Calculated properties

compound  case  method  remark  result
amorphous SiO2 with 4.1 OH per nm²  reaction [C4H9O3P]H* + MoOCl4 → [C4H9O3P]MoOCl3* + HCl at a full inhibitor layer of butylphosphonic acid (bound by BuPO3H2 + OH* → PC4H10O3* + H2O; 3.4 per nm²), less one molecule per cell,, 1.45 nm² cell, gas at 10 Pa  transition-state theory on rev-vdW-DF2//r2SCAN+rVV10  not checked against measurements; a chelated product may be lower; from a constrained structure, not a true saddle; one patch of a glass that a learned potential made; the products lie above the transition state; the slab has a lower form; with estimated vibrations  log10 of the net rate per site in s⁻¹, ignoring competing reactions (250 °C) -4.2; log10 of the net rate per site in s⁻¹, ignoring competing reactions (400 °C) -2.6; log10 of the net rate per site in s⁻¹, ignoring competing reactions (550 °C) -1.7
clean W(110)  reaction Hf(OtBu)4 → Hf(OtBu)3* + OtBu* (Hf(OtBu)4 = tetrakis(tert-butoxo)hafnium) at a full inhibitor layer of trimethoxy(propyl)silane (bound by Si(nPr)(OMe)3 → SiC5H13O2* + CH2O* + ½ H2; 2.0 per nm²), in-plane cell area 1.48 nm², pressure of the gas 10 Pa  transition-state theory on rev-vdW-DF2//r2SCAN+rVV10  not checked against measurements; from a constrained structure, not a true saddle; the final products' energy is unknown; the inhibitors move aside, over an unknown barrier; with estimated vibrations  log10 of the net rate per site in s⁻¹, ignoring competing reactions (150 °C) -52.9; log10 of the net rate per site in s⁻¹, ignoring competing reactions (250 °C) -44.2; log10 of the net rate per site in s⁻¹, ignoring competing reactions (350 °C) -38.2
O-covered TiN(111) (1 ML O in the sites the next N layer would occupy), 1/3 of the O carrying H  reaction O-H* + MoO2Cl2 → O-MoOCl2(OH)* at a full inhibitor layer of trimethoxy(propyl)silane (bound by Si(nPr)(OMe)3 + H* → SiC5H13O2* + CH4O; 1.8 per nm²), in-plane cell area 1.62 nm², pressure of the gas 10 Pa  transition-state theory on rev-vdW-DF2//r2SCAN+rVV10  not checked against measurements; from a constrained structure, not a true saddle; the adsorbed precursor is ionized, so this holds only at about one per cell; the product can fall back, so it assumes a further step that takes 1 s; with estimated vibrations  log10 of the net rate per site in s⁻¹, ignoring competing reactions (250 °C) -6.8; log10 of the net rate per site in s⁻¹, ignoring competing reactions (400 °C) -8.3; log10 of the net rate per site in s⁻¹, ignoring competing reactions (550 °C) -9.2
clean Ru(0001)  reaction MoCl5 → MoCl4* + Cl* at a full inhibitor layer of (dimethylamino)trimethylsilane (bound by SiMe3(NMe2) → SiC5H14N* + ½ H2; 1.9 per nm²), less one molecule per cell,, in-plane cell area 1.57 nm², pressure of the gas 10 Pa  transition-state theory on optB88-vdW//r2SCAN+rVV10  not checked against measurements; its electronic state is in doubt; other bonds change too; the product can fall back, so it assumes a further step that takes 1 s; with estimated vibrations  log10 of the net rate per site in s⁻¹, ignoring competing reactions (250 °C) 2.5; log10 of the net rate per site in s⁻¹, ignoring competing reactions (400 °C) 2.1; log10 of the net rate per site in s⁻¹, ignoring competing reactions (550 °C) 1.8
amorphous HfO2 with 6.7 OH per nm²  reaction [CH3S]* + HfCp(NMe2)3 → NMe2* + [CH3S]Hf(C5H5)(NMe2)2 (HfCp(NMe2)3 = (cyclopentadienyl)tris(dimethylamido)hafnium) at a full inhibitor layer of methanethiol (bound by MeSH + OH* → CH3S* + H2O; 3.3 per nm²), less one molecule per cell,, 1.19 nm² cell, gas at 10 Pa  transition-state theory on r2SCAN+rVV10  not checked against measurements; one patch of a glass that a learned potential made; with estimated vibrations  log10 of the net rate per site in s⁻¹, ignoring competing reactions (150 °C) -5.7; log10 of the net rate per site in s⁻¹, ignoring competing reactions (250 °C) -5.6; log10 of the net rate per site in s⁻¹, ignoring competing reactions (350 °C) -5.4
amorphous Al2O3 with 7.2 OH/nm²  reaction O-H* + Mo(PhEt)2 → O-Mo(PhEt)(PhEt·H)* (Mo(PhEt)2 = bis(ethylbenzene)molybdenum) at a full inhibitor layer of butylphosphonic acid (bound by BuPO3H2 + OH* → PC4H10O3* + H2O; 5.4 per nm²), less one molecule per cell,, in-plane cell area 1.11 nm², pressure of the gas 10 Pa  transition-state theory on optB88-vdW//r2SCAN+rVV10  not checked against measurements; crowded by its periodic images; from a constrained structure, not a true saddle; one patch of a glass that a learned potential made; the final products' energy is unknown; the reference layer relaxed to a lower form; the slab has a lower form; with estimated vibrations  log10 of the net rate per site in s⁻¹, ignoring competing reactions (150 °C) -92.2; log10 of the net rate per site in s⁻¹, ignoring competing reactions (250 °C) -74.9; log10 of the net rate per site in s⁻¹, ignoring competing reactions (350 °C) -63.2
hydroxylated m-ZrO2(-111) surface (4.5 bridging OH/nm²)  reaction Zr(NMe2)4 → Zr(NMe2)3* + NMe2* (with further changes of bonds; Zr(NMe2)4 = tetrakis(dimethylamido)zirconium), in-plane cell area 1.33 nm², pressure of the gas 10 Pa  transition-state theory on ωB97M-V//r2SCAN+rVV10  r2SCAN+rVV10 missed its lab check on sticking probabilities; a lower path may exist; includes a rearrangement of the surface; other bonds change too; with estimated vibrations  log10 of the net rate per site in s⁻¹, ignoring competing reactions (150 °C) -3.4; log10 of the net rate per site in s⁻¹, ignoring competing reactions (250 °C) -0.2; log10 of the net rate per site in s⁻¹, ignoring competing reactions (350 °C) 2.0; log10 of the net rate per site in s⁻¹, ignoring competing reactions (450 °C) 3.4
Cu2O(100) with a bridging OH density of 5.6 nm⁻², as a model of the native oxide on Cu  reaction O-H* + MoCl5 → O-MoCl4* + HCl at a full inhibitor layer of (dimethylamino)trimethylsilane (bound by SiMe3(NMe2) + H* → SiC3H9* + C2H7N; 2.8 per nm²), less one molecule per cell,, in-plane cell area 1.43 nm², pressure of the gas 10 Pa  transition-state theory on HSE06-D3(BJ)//r2SCAN+rVV10  not checked against measurements; its electronic state is in doubt; with estimated vibrations  log10 of the net rate per site in s⁻¹, ignoring competing reactions (250 °C) 3.1; log10 of the net rate per site in s⁻¹, ignoring competing reactions (400 °C) 4.1; log10 of the net rate per site in s⁻¹, ignoring competing reactions (550 °C) 4.0
amorphous Ta2O5 with 4.7 OH/nm²  reaction O-H* + MoO2Cl2 → O-MoO2Cl* + HCl at a full inhibitor layer of trimethoxy(propyl)silane (bound by Si(nPr)(OMe)3 + H* → SiC5H13O2* + CH4O; 1.6 per nm²), less one molecule per cell,, in-plane cell area 1.27 nm², pressure of the gas 10 Pa  transition-state theory on rev-vdW-DF2//r2SCAN+rVV10  not checked against measurements; an unconfirmed saddle; one patch of a glass that a learned potential made; the slab has a lower form; with estimated vibrations  log10 of the net rate per site in s⁻¹, ignoring competing reactions (250 °C) 2.8; log10 of the net rate per site in s⁻¹, ignoring competing reactions (400 °C) 2.2; log10 of the net rate per site in s⁻¹, ignoring competing reactions (550 °C) 1.7
Si(100)-(2×1):H with one H per dimer atom  reaction Si-H* + BuSH → Si-SBu* + H2 (BuSH = butanethiol), in-plane cell area 1.18 nm², pressure of the gas 10 Pa  transition-state theory on optB88-vdW//r2SCAN+rVV10  r2SCAN+rVV10 missed its lab check on sticking probabilities; with estimated vibrations  log10 of the net rate per site in s⁻¹, ignoring competing reactions (150 °C) -14.1; log10 of the net rate per site in s⁻¹, ignoring competing reactions (250 °C) -11.5; log10 of the net rate per site in s⁻¹, ignoring competing reactions (350 °C) -9.7; log10 of the net rate per site in s⁻¹, ignoring competing reactions (450 °C) -8.4
a-Si3N4 surface bearing 4.3 NH2 groups and 4.3 NH groups per nm²  reaction [C2H3O2]* + HfCl4 → Cl* + [C2H3O2]HfCl3 at a full inhibitor layer of acetic acid (bound by AcOH + NH2* → C2H3O2* + NH3; 4.3 per nm²), less one molecule per cell,, in-plane cell area 1.16 nm², pressure of the gas 10 Pa  transition-state theory on rev-vdW-DF2//r2SCAN+rVV10  not checked against measurements; its edge-sharing tetrahedra may be unusually reactive; one patch of a glass that a learned potential made; the slab has a lower form; with estimated vibrations  log10 of the net rate per site in s⁻¹, ignoring competing reactions (150 °C) -13.7; log10 of the net rate per site in s⁻¹, ignoring competing reactions (250 °C) -8.6; log10 of the net rate per site in s⁻¹, ignoring competing reactions (350 °C) -5.2
amorphous TiO2 with 4.1 OH/nm²  reaction [C5H13O2Si]* + Ru(tmm)(CO)3 → [C5H13O2Si]Ru(tmm)(CO)2* + CO (Ru(tmm)(CO)3 = tricarbonyl(trimethylenemethane)ruthenium) at a full inhibitor layer of trimethoxy(propyl)silane (bound by Si(nPr)(OMe)3 + H* → SiC5H13O2* + CH4O; 2.0 per nm²), in-plane cell area 1.46 nm², pressure of the gas 10 Pa  transition-state theory on HSE06-D3(BJ)//r2SCAN+rVV10  not checked against measurements; an unconfirmed saddle; one patch of a glass that a learned potential made; with estimated vibrations  log10 of the net rate per site in s⁻¹, ignoring competing reactions (150 °C) -14.2; log10 of the net rate per site in s⁻¹, ignoring competing reactions (250 °C) -11.7; log10 of the net rate per site in s⁻¹, ignoring competing reactions (350 °C) -9.9